Computed values

Crystal & Theory & Remark & Result \\
\hline
non-crystalline hafnium aluminum silicon oxide (Al/(Hf+Al+Si) = 0.35, Si/(Hf+Al+Si) = 0.09) & r2SCAN+rVV10 & a learned potential made the glass & vibrational specific heat (harmonic, T = 100 K) 0.132 J/(g K); vibrational specific heat (harmonic, T = 150 K) 0.206 J/(g K); vibrational specific heat (harmonic, T = 200 K) 0.267 J/(g K); vibrational specific heat (harmonic, T = 250 K) 0.315 J/(g K); vibrational specific heat (harmonic, T = 300 K) 0.352 J/(g K); vibrational specific heat (harmonic, T = 400 K) 0.402 J/(g K) \\
non-crystalline silicon magnesium yttrium oxide (Mg/(Si+Mg+Y) = 0.43, Y/(Si+Mg+Y) = 0.05) & DFT (r2SCAN) & a learned potential made the glass & ΔE$_f$ -2.982 eV per atom \\
non-crystalline SiAlSrON (24.2 at.% Si, 13.8 at.% Al, 3.8 at.% Sr, 29.1 at.% O and 29.1 at.% N) & r2SCAN+rVV10 & a learned potential made the glass; this method failed its lab check; its conductivities tend to be low & Allen–Feldman thermal conductivity κ$_{AF}$ at room temperature 1.09 W/mK; thermal diffusivity α at room temperature 0.524 mm²/s \\
non-crystalline IGZO (In:Zn:Ga = 59:27:14) & r2SCAN+rVV10 & a learned potential made the glass; this method failed its lab check; its conductivities tend to be low & Allen–Feldman thermal conductivity κ$_{AF}$ at room temperature 0.788 W/mK; thermal diffusivity α at room temperature 0.306 mm²/s \\